Computed values

Q: What does transition-state theory on optB88-vdW//r2SCAN+rVV10 (no better than guessing on published processes) give for the initial uptake of (benzene)(1,3-cyclohexadiene)ruthenium with no inhibitor on bare Ru(0001) versus amorphous TiO2 with 4.1 OH per nm² (precursor at 10 Pa) (remark: r2SCAN+rVV10 missed its lab check on sticking probabilities; first steps on ideal surfaces, not a film's selectivity; one patch of a glass that a learned potential made; the limits are for a further step that takes 1 s or no time; this approach missed its lab check on selectivity; uptake on Ru(0001) may be too high; uptake on TiO2 may be too low)?
A: The lower limit of log10 of the uptake rate on Ru(0001) over that on TiO2 (150 °C) is 0.0, the lower limit of log10 of the uptake rate on Ru(0001) over that on TiO2 (250 °C) is 0.0, the lower limit of log10 of the uptake rate on Ru(0001) over that on TiO2 (350 °C) is 0.2, the upper limit of log10 of the uptake rate on Ru(0001) over that on TiO2 (150 °C) is 1.6, the upper limit of log10 of the uptake rate on Ru(0001) over that on TiO2 (250 °C) is 5.1 and the upper limit of log10 of the uptake rate on Ru(0001) over that on TiO2 (350 °C) is 7.4.